DFT results

Crystal & Space group & System & Functional & Remark & Result \\
\hline
TiVO4 & Pmma & (110) surface, 7.9 Å film & HSE06 hybrid DFT & doubtful & electron affinity 4.19 eV \\
CaPtAl2 & No. 160 & (11-20) facet, 10.8 Å thick & HSE06 hybrid DFT & - & calculated band gap 0.00 eV \\
SnGeSeTe & R3m & - & LAK & - & electron effective mass 0.22 m_e \\
Cd3Sn3WO12 & No. 146 & neutral Sn monovacancy, calculated in a cell of 38 atoms & r2SCAN meta-GGA & - & mean outward shift of the defect site's first shell of neighbours 0.237 Å; largest shift of a host atom 0.539 Å \\
AgInHfS4 & No. 74 & Ge-on-In substitution, 1 out of 4 & PET-OMAD-S (machine-learned potential) & - & substitution energy 0.86 eV \\
LaY2In9 & No. 123 & Pb-on-In substitution (site 3 of 4), 1 out of 18 & r2SCAN meta-GGA & - & lattice constant a 4.671 Å; lattice constant c 14.11 Å; mean distance from the doped site to its 12 nearest neighbours 3.321 Å; change in volume per atom 1.111 % \\
Ni3Ga7 & No. 229 & neutral Ni monovacancy, in the gallium-rich limit, using a cell of 40 atoms & PET-OMat-S (machine-learned potential) & - & formation energy 0.38 eV \\
Hf3TiBr10I2 & No. 8 & - & DFT-LDA & - & density of states within about 0.4 eV of the Fermi level 0.372 states/eV per atom; spin polarisation near the Fermi level 44.38 %; largest spin moment on one atom 0.744 μB \\